Calculated properties

GaPtZrSc in Amm2 by r2SCAN -> field gradient's asymmetry (Zr) 0.09
PtBaSb2 in Cmcm by r2SCAN+rVV10 -> field gradient's asymmetry (Ba) 0.60, field gradient Vzz (Pt) 3.02 ×10²¹ V/m², field gradient's asymmetry (Pt) 0.21
Pu4NaO12 in C2/m by HSE06 -> calculated band gap 1.17 eV
MoSe2 on BiTeBr by r2SCAN+rVV10 with HSE06 band edges (remark: unreliable, as it has next to no gap; this method failed a lab check: barrier for holes) -> hole barrier from the lower sheet into the upper -1.249 eV